Simulation summary

DFT (r2SCAN) gives VZrSi2O7 (C2) (no spin) an energy relative to the solution obtained from ferromagnetic initial spins of 1992 meV per V atom.
LAK predicts that stibivanite (Sb2VO5) (C2/c) (no spin) (remark: doubtful: it includes the strain energy of another functional's geometry) has an energy relative to the solution obtained from ferromagnetic initial spins of 594.6 meV per V atom.
r2SCAN+D3(BJ) gives Sn2V2S3Se5 (P3m1) (spins alternating (10-10) planes) (remark: doubtful: it includes the strain energy of another functional's geometry) an energy relative to the solution obtained from ferromagnetic initial spins of 55.05 meV per V atom.
optB88-vdW gives VNaCs2ClF5 (I4mm) (no spin) (remark: doubtful: it includes the strain energy of another functional's geometry) an energy relative to the solution obtained from ferromagnetic initial spins of 1082 meV per V atom.
vdW-DF predicts that pyrochlore V2Lu2O7 (spins alternating (001) planes) (remark: doubtful: it includes the strain energy of another functional's geometry) has an energy relative to the solution obtained from ferromagnetic initial spins of 33.77 meV per V atom.
DFT (r2SCAN) predicts that BaAu2VSe4 (I222) (spins alternating (001) planes) (remark: doubtful: it includes the strain energy of another functional's geometry) has an energy relative to the solution obtained from ferromagnetic initial spins of 1.02 meV per V atom.
DFT (r2SCAN) gives the vanadium hafnium sulfide VHfS4 (I-4) (spins alternating (101) planes) (remark: doubtful: it includes the strain energy of another functional's geometry) an energy relative to the solution obtained from ferromagnetic initial spins of 8.09 meV per V atom.
PBEsol+SOC gives the lead vanadium oxide PbVO3 (P2_1/m) (spins alternating (010) planes) (remark: doubtful: it includes the strain energy of another functional's geometry) an energy relative to the solution obtained from ferromagnetic initial spins of 19.48 meV per V atom.